Computed values

LaNi2Ir (space group R-3m, no. 166)
functional: r2SCAN
electronic density of states N(E_F) with SO coupling: 0.44 per eV per atom
cohesive energy per atom with spin-orbit coupling (SOC): 5.26 eV atom⁻¹

Y10Bi3Te3 (space group P-62m, no. 189)
functional: r2SCAN+rVV10
electronic density of states N(E_F) with SO coupling: 0.46 per eV per atom

AuSn3As2 (space group Immm, no. 71)
functional: r2SCAN
electronic density of states N(E_F) with SO coupling: 0.42 per eV per atom

U2C2S (space group C2/c, no. 15)
functional: r2SCAN
electronic density of states N(E_F) with SO coupling: 0.67 per eV per atom

Ta4VGe3 (space group I4/mcm, no. 140)
functional: r2SCAN
electronic density of states N(E_F) with SO coupling: 0.37 per eV per atom

TiTa3 (space group Fm-3m)
functional: r2SCAN
electronic density of states N(E_F) with SO coupling: 1.38 per eV per atom
cohesive energy per atom with spin-orbit coupling (SOC): 6.75 eV atom⁻¹

Ag9Zn2Sn (space group P4/mmm)
functional: r2SCAN
electronic density of states N(E_F) with SO coupling: 0.23 per eV per atom

Hf4VFe5 (space group P4/mmm)
functional: r2SCAN
electronic density of states N(E_F) with SO coupling: 0.50 per eV per atom
cohesive energy per atom with spin-orbit coupling (SOC): 5.28 eV atom⁻¹

La2Pt3AgAl4 (space group P-4m2, no. 115)
functional: r2SCAN
electronic density of states N(E_F) with SO coupling: 0.63 per eV per atom

Ni2Pt9In (space group P4/mmm, no. 123)
functional: r2SCAN
electronic density of states N(E_F) with SO coupling: 1.10 per eV per atom

Ba2Zn4InSn3 (space group P-4m2)
functional: r2SCAN
electronic density of states N(E_F) with SO coupling: 0.26 per eV per atom

ordered ThSe0.25S0.75 (space group Cmmm, no. 65)
functional: r2SCAN
electronic density of states N(E_F) with SO coupling: 0.72 per eV per atom

YNiIr2Al4 (space group R-3m, no. 166)
functional: r2SCAN
electronic density of states N(E_F) with SO coupling: 0.47 per eV per atom
cohesive energy per atom with spin-orbit coupling (SOC): 5.28 eV atom⁻¹

CaIrIn2 (space group Cmcm, no. 63)
functional: r2SCAN
electronic density of states N(E_F) with SO coupling: 0.49 per eV per atom

Sr2MnRh3Sb4 (space group P-4m2)
functional: r2SCAN
electronic density of states N(E_F) with SO coupling: 0.52 per eV per atom

La8AuGe5 (space group I-4, no. 82)
functional: r2SCAN
electronic density of states N(E_F) with SO coupling: 0.62 per eV per atom